[r2SCAN] Ta7V [Pmmm]: electronic DOS in a window of about ±0.2 eV centered on the Fermi energy = 1.334 states/eV per atom
[AM05] Mo4NbN4 [I4/m]: electronic DOS in a window of about ±0.2 eV centered on the Fermi energy = 0.352 states/eV per atom
[r2SCAN+SOC] tetragonal Pb2RuTaO6 [P4/mmm]: electronic DOS in a window of about ±0.2 eV centered on the Fermi energy = 0.214 states/eV per atom, max. atomic spin moment m_s = 0.770 Bohr magnetons, largest single-atom μ_orb (magnitude) = 0.011 Bohr magnetons
[r2SCAN] trigonal Hf6CO2 [P-31m]: electronic DOS in a window of about ±0.2 eV centered on the Fermi energy = 0.670 states/eV per atom, Hill shear modulus = 84.68 GPa, Young's modulus (Voigt–Reuss–Hill average) = 219.6 GPa, C11 = 304.1 GPa, C12 = 121.3 GPa, C13 = 113.0 GPa
[PBEsol] tetragonal PtNi2Ga [I-4m2], at 7.5 GPa: electronic DOS in a window of about ±0.2 eV centered on the Fermi energy = 1.204 states/eV per atom, mean Fermi speed = 2.255 10⁵ m/s
[PBEsol] monoclinic Hf5ZrC2 [C2], on the lattice of Hf5ZrO2: electronic DOS in a window of about ±0.2 eV centered on the Fermi energy = 0.732 states/eV per atom
[WC] tetragonal ScAgGe2 [P4/nmm]: electronic DOS in a window of about ±0.2 eV centered on the Fermi energy = 0.479 states/eV per atom
[vdW-DF-cx] trigonal VSnS2Se2 [P-3m1], on the lattice of NbSnS2Se2: electronic DOS in a window of about ±0.2 eV centered on the Fermi energy = 0.305 states/eV per atom, spin polarization near the Fermi level = 84.50 %, max. atomic spin moment m_s = 1.242 Bohr magnetons
[HSE06] hexagonal Ca2AgAuAs2 [P-6m2]: electronic DOS in a window of about ±0.2 eV centered on the Fermi energy = 0.014 states/eV per atom
[MN12-L] tetragonal Ta2Ir [I4/mmm], -2% uniaxial strain along [001]: electronic DOS in a window of about ±0.2 eV centered on the Fermi energy = 1.005 states/eV per atom, mean Fermi speed = 3.400 10⁵ m/s
[WC] MnCuGa2 [P4/mmm]: electronic DOS in a window of about ±0.2 eV centered on the Fermi energy = 0.393 states/eV per atom, mean Fermi speed = 4.879 10⁵ m/s, spin polarization near the Fermi level = 17.62 %, max. atomic spin moment m_s = 2.294 Bohr magnetons, E_MCA (positive: easy axis, negative: easy plane) = 0.086 meV per atom, magnetocrystalline anisotropy constant K (K > 0 for an easy axis) = 1.052 MJ/m³
[PBEsol] hexagonal VSn [P6/mmm], +2% biaxial strain in the (10-10) plane: electronic DOS in a window of about ±0.2 eV centered on the Fermi energy = 0.861 states/eV per atom, strain energy = 10.80 meV per atom, avg. in-plane stress (+ = tension) = 4.377 GPa
[WC] face-centered cubic Au, -1.2% uniaxial strain along [110]: electronic DOS in a window of about ±0.2 eV centered on the Fermi energy = 0.291 states/eV per atom, mean Fermi speed = 13.24 10⁵ m/s
[BLYP] ZrNi2Al5 [I4/mmm]: electronic DOS in a window of about ±0.2 eV centered on the Fermi energy = 0.332 states/eV per atom
[PBEsol+D3(BJ)] hexagonal BaCu2Si [P63/mmc]: electronic DOS in a window of about ±0.2 eV centered on the Fermi energy = 0.404 states/eV per atom
[mBEEF] tetragonal YSc2InC [P4/mmm]: electronic DOS in a window of about ±0.2 eV centered on the Fermi energy = 0.139 states/eV per atom
[rMS-RPBEl] Ag7Pb3 [C2/m], at 10 GPa: electronic DOS in a window of about ±0.2 eV centered on the Fermi energy = 0.285 states/eV per atom
[optB86b-vdW] orthorhombic V6CrMn [Cmmm], at 5 GPa: electronic DOS in a window of about ±0.2 eV centered on the Fermi energy = 1.205 states/eV per atom
[r2SCAN] orthorhombic Zr3Se [Cmcm], +4.5% uniaxial strain along [010]: electronic DOS in a window of about ±0.2 eV centered on the Fermi energy = 0.709 states/eV per atom, strain energy = 18.68 meV per atom, stress along the uniaxial loading direction (positive for tension) = 5.831 GPa
[WC] orthorhombic NiAu2Cu5 [Pmmm]: electronic DOS in a window of about ±0.2 eV centered on the Fermi energy = 0.368 states/eV per atom
[LDA] tetragonal Ca2NiAu3Ga4 [P-4m2], +1.2% biaxial strain in the (100) plane: electronic DOS in a window of about ±0.2 eV centered on the Fermi energy = 0.478 states/eV per atom
[HSE06] hexagonal Mo4InAlC2 [P-6m2]: electronic DOS in a window of about ±0.2 eV centered on the Fermi energy = 0.410 states/eV per atom
[vdW-DF2] orthorhombic Co2S [Cmcm], at 4 GPa: electronic DOS in a window of about ±0.2 eV centered on the Fermi energy = 1.158 states/eV per atom
[PBEsol] tetragonal CdGeAs2 [P-4m2], on the lattice of ZnGeAs2: electronic DOS in a window of about ±0.2 eV centered on the Fermi energy = 0.112 states/eV per atom
[r2SCAN] tetragonal Lu2Fe2O3Se2 [I4/mmm], on the lattice of Pr2Fe2O3Se2: electronic DOS in a window of about ±0.2 eV centered on the Fermi energy = 0.242 states/eV per atom, spin polarization near the Fermi level = -99.99 %, max. atomic spin moment m_s = 3.300 Bohr magnetons
[LDA] hexagonal Rh3Ni [P63/mmc], at 8 GPa: electronic DOS in a window of about ±0.2 eV centered on the Fermi energy = 1.746 states/eV per atom, spin polarization near the Fermi level = -1.69 %, max. atomic spin moment m_s = 0.682 Bohr magnetons
[HSEsol] tetragonal CdSn4S2Te3 [I4/mmm], on the lattice of PbSn4S2Te3: electronic DOS in a window of about ±0.2 eV centered on the Fermi energy = 0.183 states/eV per atom
[HSE06] δ-AuSn, -1.5% uniaxial strain along [0001]: electronic DOS in a window of about ±0.2 eV centered on the Fermi energy = 0.286 states/eV per atom, mean Fermi speed = 13.26 10⁵ m/s
[PBEsol+SOC] SrMnSb [P4/nmm], at 4.5 GPa: electronic DOS in a window of about ±0.2 eV centered on the Fermi energy = 0.949 states/eV per atom, max. atomic spin moment m_s = 3.386 Bohr magnetons, largest single-atom μ_orb (magnitude) = 0.044 Bohr magnetons
[MGGAC] tetragonal Y2Co5P2 [P4/mmm], -3% biaxial strain in the (001) plane: electronic DOS in a window of about ±0.2 eV centered on the Fermi energy = 0.484 states/eV per atom
[SCAN] orthorhombic Y3GaSe2 [Immm], at 6 GPa: electronic DOS in a window of about ±0.2 eV centered on the Fermi energy = 0.194 states/eV per atom
[PBEsol] monoclinic La2Pd2Au3 [C2/m], +1.5% biaxial strain in the (010) plane, other dimensions held: electronic DOS in a window of about ±0.2 eV centered on the Fermi energy = 0.453 states/eV per atom, strain energy = 6.321 meV per atom, avg. in-plane stress (+ = tension) = 3.163 GPa